[r²SCAN] cubic Sc2O3, interstitial W atom (W_i) (remark: this charge state isn't settled): net atomic charge of W from Bader analysis, defect charge state +2 = 1.52 e